Computed values

[PET-OMAD-S (machine-learned potential)] Ga2N7Sc5 (No. 12): bulk modulus = 204 GPa
[DFT (PBEsol)] BaHf2O6Sn (No. 123): bulk modulus = 177 GPa
[SevenNet-l3i5+D3(BJ) (machine-learned potential)] In2AlAs3 (P3m1), on the lattice of In2AlSb3: bulk modulus = 20 GPa
[PET-OMat-S (machine-learned potential)] O4SiSn (No. 216): bulk modulus = 106 GPa
[r2SCAN+rVV10] rock-salt TaC (Fm-3m): bulk modulus = 346 GPa; vs experimental value: bulk modulus 330 GPa (298 K, isothermal)
[PET-OMat-S (machine-learned potential)] NbP2Ta (No. 187): bulk modulus = 193 GPa
[PET-OMat-S (machine-learned potential)] CNNbTa (No. 156): bulk modulus = 215 GPa
[DFT (PBE)] Hf2P2S (P-3m1): bulk modulus = 62 GPa
[DFT (PBEsol)] cubic KO3Ta: bulk modulus = 203 GPa; vs experimental value: bulk modulus 230 GPa
[r2SCAN meta-GGA] AlLuO6Sc2 (No. 146): bulk modulus = 195 GPa
[PET-OMAD-S (machine-learned potential)] SY (No. 225), using the ScS cell parameters: bulk modulus = 196 GPa
[PET-OMat-S (machine-learned potential)] CNTa4 (No. 149): bulk modulus = 276 GPa
[PET-MAD-S 1.6 (machine-learned potential)] InN8Sc3Y4 (No. 10): bulk modulus = 165 GPa
[MACE-MPA-0 (machine-learned potential)] SSe2Y2 (No. 187): bulk modulus = 47 GPa
[CHGNet 0.3.0 (machine-learned potential)] hexagonal CW (No. 187), using the WN cell parameters: bulk modulus = 356 GPa; vs experimental value: unstrained CW (hexagonal, P-6m2): bulk modulus 439 GPa
[SevenNet-0+D3(BJ) (machine-learned potential)] ScNbAs2 (P-6m2): bulk modulus = 115 GPa